Calculated properties

[DFT (PBEsol)] VMgSbO₆ in Cm, monoclinic (remark: doubtful: the cell and its end members may not have kept one structure): energy of mixing from MgV2O6 and MgSb2O6 in the C2/m structure = 21.39 meV/atom